| Crystal | Space group | Case | Functional | Remark | ¹⁷⁷Hf Fermi contact hyperfine interaction [MHz] | ¹⁷⁷Hf anisotropic hyperfine parameter b (A∥ = a + 2b) [MHz] |
|---|---|---|---|---|---|---|
| monoclinic HfO2 | P21/c | F on O's site next to S on O's site, charge 0, spin 1/2, on the O site with 3 Hf at a mean 2.08 Å and the O site with 3 Hf at a mean 2.08 Å, about C1 symmetry, nucleus: Hf with 5 O at 2.12 to 2.20 Å, 1 F at 2.30 Å and 1 S at 2.40 Å, with the most spin | PBEsol on HSE06 geometries | hardly checked against measurements for such a metal; this charge is never the stable one; the orbital term is left out, and may be large; the isotropic part lacks core polarization | -10.5 | -5.61 |
| ordered Hf0.5Zr0.5O2 | No. 7 | complex of O-site F and Hf-site Ga, polar orthorhombic phase, Hf and Zr in alternate (001) planes, charge -1, spin 1/2, on the O site with 2 Hf and 1 Zr at a mean 2.11 Å, about C1 symmetry, nucleus: Hf with 7 O at 2.04 to 2.26 Å, 3.5 Å from the atom with the most spin | HSE06 | this charge is never the stable one; the isotropic part lacks core polarization | 5.95 | 0.57 |